When GaInLi2O4 in P-3m1 is calculated with MACE-MPA-0 (machine-learned potential), the highest Γ-point phonon frequency of the simulation cell is 844.9 1/cm.
When Li4PCl in R-3m is calculated with LAK, the m_e* is 0.43 m_e.
We ran LDA on a Ge substitutional on N (next to 3 Al and 1 Ga) in AlGaNP in Pm (1 out of 8) and found that its D(E) averaged from about 0.4 eV below to about 0.4 eV above E_F is 0.127 states/eV per atom.
When TiHfGe2O8 in Immm is calculated with LDA, the volume is 10.2 Å³/atom.
We ran LDA on AlSc2YN4 in Cmmm (remark: doubtful: it includes the strain energy of another functional's geometry) and found that its formation energy referenced to the Cmmm phases of YSc3N4 and YAl3N4 is 20.49 meV per atom.
When γ-titanium aluminide in P4/mmm is calculated with PW91, the D(E) averaged from about 0.4 eV below to about 0.4 eV above E_F is 0.893 states/eV per atom, the Drude plasma energy ħω_p averaged over directions is 4.833 eV, the ħω_p,ab is 5.024 eV, the intraband plasma frequency ω_p (E ∥ c) is 4.427 eV, the direction-averaged ρλ is 8.910 10⁻¹⁶ Ω m² and the in-plane ρλ product is 8.202 10⁻¹⁶ Ω m².
When the InSc2YN4(100) surface in I-4m2 (6.9 Å thick film) is calculated with PW91, the ionization potential (IP) is 3.49 eV.
When the Al6CuPt2(10-10) surface in P-3m1 (14.3 Å thick film) is calculated with PBE, the electron work function is 4.29 eV.
When a neutral Ta vacancy in VTaN in P4/nmm (supercell size: 24 atoms, reference: pure elements) is calculated with PET-OMAD-S (machine-learned potential), the formation enthalpy is 3.09 eV.
When the monoclinic gallium oxide(001) surface (22.6 Å thick film) is calculated with HSE06@PBE, the calculated minimum direct energy gap is 2.923 eV. In experiments on bulk Ga2O3 (β, monoclinic, C2/m), the smallest direct gap is 4.76 eV.
We ran HSE06@PBE on In2SeS in Cm and found that its calculated band gap is 1.83 eV.
When LaIr3B2 in P6/mmm is calculated with r2SCAN, the D(E) averaged from about 0.4 eV below to about 0.4 eV above E_F is 0.347 states/eV per atom and the highest Γ-point phonon frequency of the simulation cell is 682.0 1/cm.
We ran PBEsol on a neutral Si vacancy (site 6 of 7) in SnSi7 in P3m1 (32-atom simulation cell, Sn-rich chemical potentials) and found that its formation enthalpy is 0.94 eV.
We ran PET-OMAD-S (machine-learned potential) on the (11-20) surface of InGaNAs in P3m1 (3.8 Å film) and found that its E_surf is 0.49 J/m2.
We ran PET-OMat-S (machine-learned potential) on an Al substitutional on Ge in Zn2Cd2SiGeS8 in C2/m (1 out of 4) and found that its ΔE_sub is -1.99 eV.
We ran PBE on MnBa2O3 in C2/c (remark: not the ground state) and found that its maximum atom-resolved spin moment is 3.676 Bohr magnetons.
When a neutral In interstitial in In3AsSb2 in P-3m1 (24-atom cell) is calculated with r2SCAN+rVV10, the D(E) averaged from about 0.4 eV below to about 0.4 eV above E_F is 0.322 states/eV per atom.
We ran PBEsol on Sn2PbBaO6 in Amm2 and found that its a-axis lattice constant is 8.205 Å, its cell length b is 5.802 Å and its unit-cell parameter c is 5.839 Å.
When a B substitutional on Ge in Si4GeC3 in P-43m (1 out of 4) is calculated with LDA (remark: doubtful: it includes the strain energy of another functional's geometry), the ΔE_sub is -1.93 eV.
We ran SCAN on Fe3InC in Pm-3m and found that its D(E) averaged from about 0.4 eV below to about 0.4 eV above E_F is 0.749 states/eV per atom, its degree of spin polarisation around E_F is -52.27 % and its maximum atom-resolved spin moment is 2.114 Bohr magnetons.
We ran AM05 on the (010) surface of PdNiSi2 in Pmn21 (16.0 Å film) and found that its electron work function is 4.62 eV.
We ran LDA on the CdMg2O3(10-10) surface in P-3m1 (5.3 Å thick film) and found that its calculated band gap is 0.00 eV.
When a neutral Li vacancy in α-lithium aluminate in R-3m (simulation box of 52 atoms) is calculated with PBEsol (remark: doubtful: the moment doesn't fit the electron count, so bands are partly filled on this k-mesh), the total spin moment per cell is 0.545 Bohr magnetons and the maximum atom-resolved spin moment is 0.027 Bohr magnetons.
When the NiPd(100) surface in Pmmn (6.7 Å thick film) is calculated with PET-OMat-S (machine-learned potential), the E_surf is 1.78 J/m2.